DFT results

[band alignment (HSE06, as a correction to r2SCAN+rVV10)] CdCl2 (space group C2/m), (20-1) surface, against: Si: barrier for electrons from silicon by HSE06 = 0.02 eV, barrier for holes from silicon by HSE06 = 3.26 eV, limiting barrier from silicon by HSE06 = 0.02 eV